Simulation summary

With GGA-PBEsol, we obtain for CuGe2As3 [Cc] a lowest optical-branch frequency at the BZ center (negative for an imaginary mode) of 53.34 cm^-1.
Calculations on CrTiP [P-62m] with rMS-RPBEl yield an electronic density of states near the Fermi level (within about 0.4 eV) of 0.610 states/eV per atom.
Calculations on BiSc2SbTe6 [Cm] with HSE06+D3 yield a mean interlayer d-spacing of 10.37 Å.
With SevenNet-0 (machine-learned potential), we obtain for InCu2Pd8 [C2/m] a lowest optical-branch frequency at the BZ center (negative for an imaginary mode) of 55.56 cm^-1.
With r²SCAN, we obtain for In substituting for Si (5-fold site) in Ca2Zn4GeSi3 [C222] (1 in 9) an electronic density of states near the Fermi level (within about 0.4 eV) of 0.196 states/eV per atom.
Calculations on a neutral Ga monovacancy (V(Ga)) (site 3 of 6) in Ga8N7P [Cm] (32-atom cell, from the pure elements) with GGA-PBEsol yield an E_form of 3.26 eV.
Calculations on As substituting for Si in Sc3SiC [Pm-3m] (1 in 7) with r2SCAN+SOC (remark: doubtful: it includes the strain energy of another functional's geometry) yield a substitution energy of -0.57 eV.
With optPBE-vdW, we obtain for Mo5Ta3 [I4mm] an electronic density of states near the Fermi level (within about 0.4 eV) of 0.541 states/eV per atom.
Calculations on the (001) surface of BaMgAg [Pnma] (4.5 Å film) with HSE12s yield a work function Φ of 2.19 eV.
Calculations on AgCu3Si2Se6 [P1] with r²SCAN yield a heat of formation of -0.33 eV per atom.
With vdW-DF2, we obtain for the (100) surface plane of RuBaP [P4/nmm] (4.0 Å film) a surface energy of 0.79 J m⁻².
With r²SCAN, we obtain for Ta substituting for W in Ba2MnWO6 [I4/mmm] (1 in 4) (remark: not the ground state; doubtful: it includes the strain energy of another functional's geometry) a substitution energy of -2.19 eV.